DFT results

* gas-phase dissociative electron attachment e⁻ + AlMe2(SH) → AlMe(SH)⁻ + CH3: ωB97M-V//ωB97X-D3(BJ) (remark: not checked against measurements) E_th (thermochemical, 0 K) 2.12 eV
* cyclo[C(CH3)(SiCl2)CHCHCHCH]/PtSi(011), Si-terminated (axes b < a < c): rev-vdW-DF2 shortest Si–Pt bond length between adsorbate and surface 2.39 angstrom, shortest C–Si bond length between adsorbate and surface 1.97 angstrom, maximum C-C bond length within the adsorbate 1.57 angstrom, d(C–Si) in the adsorbate 1.89 angstrom, d(Si–Cl) in the adsorbate 2.10 angstrom
* restructured a-Si3N4 with NH2 and NH, one impact of a neutral 15 eV Ar atom, incident along the normal, aimed at a point 0.1 Å from the middle of the widest gap between the top atoms, on a line that passes 1.87 Å from H 2.1 Å below the top and 0.54 Å from N 3.1 Å below the top, slab at 0 K: RPBE molecular dynamics (remark: not checked against measurements; one trajectory, not a mean; a learned potential made the glass) largest depth attained by Ar along the inward normal from the uppermost host atom (negative above it) 2.68 angstrom, greatest recoil energy of any of the slab's atoms 4.62 eV
* HfSiO4 (space group I41/amd), vacancy of Hf next to interstitial H, charge 0, spin 1/2, about C1 symmetry, nucleus: Hf with 8 O at 1.99 to 2.40 Å, 2.4 Å from the atom with the most spin: HSE06 (remark: this charge is never the stable one; the isotropic part lacks core polarization) principal component of A(¹⁷⁷Hf) with the smallest absolute value -9.74 MHz, ¹⁷⁷Hf principal hyperfine coupling constant (middle by magnitude) -10.1 MHz, ¹⁷⁷Hf HFC principal value A_ii (greatest in magnitude) -11.2 MHz
* Ru(0001) surface with a 1/4 ML p(2×2) oxygen adlayer in hcp hollow sites, Cl atom (bonded to In) of intact adsorbed InCl3, 0.99 nm⁻² coverage: RPBE ΔSCF on r²SCAN+rVV10 geometries (remark: its lab check passed, but had no case like this; partly dissociated, with a bond stretched by over 18%; at best metastable, as a reacted form is lower) Cl 2p3/2 binding energy (referenced to the Fermi level, calibrated to one measured line) 197.92 eV
* free-standing (001) slab of monoclinic (P21/c) HfO2 with 6 cation layers, 2×1 cell, bare, doped with 2 La for Hf and 1 O vacancy per 53 Å² cell, dopants in the second cation layer: PBEsol on r²SCAN+rVV10 geometries (remark: the same calculation in r2SCAN+rVV10 missed its lab check; the doped film is only metastable with the dopants in the middle) segregation energy relative to the film center (negative if favorable) -0.407 eV per La
* cyclo[CCHCHCHCHCH]* ⟶ CHCHCHCHCCH* on TiN(100) with mixed N/Ti termination: rev-vdW-DF2 (remark: this method missed its lab check) activation energy from the adsorbed reactant 2.80 eV
* splitting of cyclo[CH(O)CH2CH2CHCHCH2CH2CH] into cycloocta-1,5-diene and atomic oxygen on iridium (111) (all species adsorbed), cod: 1,5-cyclooctadiene: RPBE//rev-vdW-DF2 (remark: not checked against measurements) reaction energy E_rxn, non-interacting separate adsorbates -0.31 eV